We ran PBE0-D3(BJ)//ωB97X-D3(BJ) on the gas-phase ion-pair formation e⁻ + Ti(NH2)(NMe2) → Ti(NH2)⁻ + NMe2⁺ (rearranged) + e⁻ (remark: not checked against measurements; a structure keeps a stray imaginary mode) and found that its thermochemical threshold energy at 0 K is 8.77 eV.